{"compound": "MgAs4", "space_group": "#92", "method": "r²SCAN", "calculated band gap [eV]": 1.13}
{"compound": "defect chalcopyrite HgGa2Te4", "space_group": "I-4", "method": "ensemble Monte Carlo (on r2SCAN's valleys corrected by HSE06)", "drift velocity of electrons at 20 kV/cm [10⁷ cm/s]": 0.803}
{"compound": "Dy9Al5S21", "space_group": "#146", "method": "r²SCAN", "shear modulus [GPa]": 38, "Young's modulus [GPa]": 97}
{"compound": "TiMoTc2", "space_group": "Fm-3m", "system": "(211) surface", "method": "r²SCAN", "work function [eV]": 3.96}
{"compound": "Mg5SeS4", "space_group": "I4/mmm", "system": "temperature: 300, mass of: Se, mass: 32.1", "method": "Boltzmann equation in PET-MAD, on a structure that the potential relaxed and DFT didn't, with Se's mass set to 32.1", "mean lattice thermal conductivity at 300 K by the Boltzmann equation in a learned potential, with one element's mass changed [W/(m K)]": 8.74, "lattice thermal conductivity in its best direction at 300 K by the Boltzmann equation in a learned potential, with one element's mass changed [W/(m K)]": 9.16, "lattice thermal conductivity in its worst direction at 300 K by the Boltzmann equation in a learned potential, with one element's mass changed [W/(m K)]": 7.90, "ratio of the best direction's lattice thermal conductivity to the worst's at 300 K by the Boltzmann equation in a learned potential, with one element's mass changed": 1.16, "mean lattice thermal conductivity with one isotope of each element at 300 K by the Boltzmann equation in a learned potential, with one element's mass changed [W/(m K)]": 8.96, "mean width of the phonons, as a share of their frequency, at 300 K by the Boltzmann equation in a learned potential, with one element's mass changed [%]": 2.22}
{"compound": "Mg3PtAl3Ge2", "space_group": "#189", "method": "GGA-PBEsol", "bulk modulus [GPa]": 86}
{"compound": "Mg2CdTe3(101) surface", "space_group": "#9", "method": "r²SCAN", "surface energy [J/m2]": 0.35}
{"compound": "BaY2ZnO5(112) surface", "space_group": "#62", "method": "r²SCAN", "surface energy [J/m2]": 1.17}